First-principles data

TaTe2(0001) surface in R3m, outermost layer Te, subsurface Ta by r²SCAN+rVV10 → workfunction 5.12 eV
Ti in Cmcm, (001) surface, ending in Ti over Ti by r²SCAN → E_surf 1.96 J/m^2 [lab value: Ti (phase not stated): mean surface energy = 1.69 J/m² (at melting point)]